DFT results

Calculations on a surface Ru atom (bonded to 9 Ru, and to Hf of the adsorbate; level with the adsorbate-free surface's top heavy atom) beside intact adsorbed HfCp2Cl2 on bare Ru(0001) (coverage 0.99 per nm²) with RPBE ΔSCF on r2SCAN+rVV10 geometries (remark: its lab check passed, but had no case like this; at best metastable, as a reacted form is lower) yield a Ru 3d5/2 binding energy (referenced to the Fermi level, calibrated to one measured line) of 279.46 eV and a Ru 3d5/2 relative binding energy (substrate line set to zero) of -0.54 eV.